With PBEsol, we obtain for the band of the twist of SiH2 bonded to I and O (mixed with the rock of SiH2 bonded to I and O; one mode per cell) at the reacting site before the step O-SiH2I* + H2O → O-SiH2(OH)* + HI (earlier: SiH2I2 binds at O-H and loses I as HI) on Q³ α-cristobalite SiO2(101) surface (4.9 SiOH nm⁻²) (slab model with a cell area of 1.6 nm²) (remark: not checked against measurements) a surface-normal component of the infrared intensity per cell of 0.1 km/mol. With r2SCAN-D4//ωB97X-D3(BJ), we obtain for the gas-phase ion-pair formation e⁻ + La(iPrCp)2 → La(iPrCp)⁺ (rearranged) + iPrCp⁻ + e⁻ (remark: not checked against measurements) a thermochemical onset at 0 K of 7.00 eV.